Calculated properties

compound  space group  system  theory  conduction band minimum below the vacuum level [eV]  lab value
Hg3Zn2Te5  C2  (100) surface, 10.0 Å film  DFT-PBEsol  4.02  -
ScRbGeBr6  P312  (11-20) surface plane, slab thickness = 10.5 Å  DFT-PBEsol  3.61  -
SnTeS4  Pmn21  2D form, 3-layer  rVV10  5.57  -
CsCaInBr6  P312  (11-20) surface, 7.2 Å film  DFT-PBEsol  4.33  -
PtTeSe4  -  2D form  DFT-r2SCAN  4.56  -
Sb2SeS2  -  2D form  DFT-PBEsol  4.37  -
ZrTi2SnSe8  -  sheet  HSEsol  5.62  -
cesium palladium chloride (CsPdCl3)  Ibam  (110) surface plane, slab thickness = 8.3 Å  HSE12+SOC  3.54  -
KTlS  P21/m  (100) surface, 5.6 Å film  DFT-r2SCAN  1.61  -
lithium silver molybdenum oxide (LiAgMoO4)  I-4  (100) surface plane, slab thickness = 10.1 Å  r2SCAN+rVV10  3.91  -
Sn5STe4  R-3m  (11-20) surface, 4.4 Å film  DFT (LDA)  4.03  -
Al5P3As2  Cm  (010) surface plane, slab thickness = 5.9 Å  HISS  4.94  -
magnesium yttrium hafnium oxide (MgY2HfO6)  P21/c  (010) surface plane, slab thickness = 8.5 Å  DFT-PBEsol  2.62  -
K2MgH4  I4/mmm  (100) surface, 10.0 Å film  HSE12s  0.88  -
BiPbO2F  P21/m  (010) surface plane, slab thickness = 7.7 Å  DFT-PBEsol  2.19  -
Ga2CuAsSe2  Cmc21  (010) surface plane, slab thickness = 6.8 Å  SOGGA  4.04  -
chalcopyrite GaInSb2  -  (110) surface plane, slab thickness = 6.7 Å  DFT-HSE06  4.30  -
barium nickel fluoride (Ba2NiF6)  P-3m1  (10-10) surface plane, slab thickness = 9.9 Å  r2SCAN+rVV10  0.79  -
Pb3S2Se  P21/m  (010) surface, 8.4 Å film  WC  3.24  -
rubidium lithium aluminum hydride (Rb2LiAlH6)  Fm-3m  (110) surface plane, slab thickness = 8.4 Å  DFT-r2SCAN  1.91  -
potassium indium selenide (KInSe)  Cmcm  (110) surface plane, slab thickness = 11.8 Å  DFT-PBEsol  3.75  -
NaLiBe2As2  P-3m1  (11-20) surface, 5.7 Å film  sX-LDA  3.48  -
In2PSb  Cm  (010) surface, 4.4 Å film  DFT-PBEsol  3.64  -
rutile stannic oxide  P42/mnm  (101) surface plane, slab thickness = 5.3 Å  DFT-HSE06  5.95  SnO2 (P42/mnm): electron affinity = 4.8 eV
stannite-type HgCu2GeTe4  -  (100) surface plane, slab thickness = 15.3 Å  HSEsol+SOC  4.66  -
titanium telluride (Ti3Te4)  C2/m  (110) surface plane, slab thickness = 7.1 Å  r2SCAN+SOC  4.57  -
Al2NP  R3m  (11-20) surface plane, slab thickness = 5.2 Å  DFT-PBEsol  4.44  -
magnesium zinc oxide (MgZn3O4)  Cmcm  (110) surface plane, slab thickness = 11.0 Å  DFT (LDA)  4.25  -
potassium gold telluride (KAuTe2)  P4/mbm  (100) surface plane, slab thickness = 16.1 Å  WC  4.25  -
platinum palladium selenide (Pt2PdSe6)  P-31m  2D form, 1-layer  MS0  4.43  -
PbCl2 (lead dichloride)  -  slab model of the (001) surface, ~9 Å thick, outermost Cl replaced by Br  rev-vdW-DF2  3.67  -
beryllium zinc telluride (BeZn2Te3)  Imm2  (100) surface plane, slab thickness = 8.4 Å  DFT-PBEsol  3.30  -